NbPd6Zn (P4/mmm), neutral Zn vacancy, 32-atom cell, from the pure elements by r2SCAN+SOC (remark: doubtful: it includes the strain energy of another functional's geometry) => E_f 2.6 eV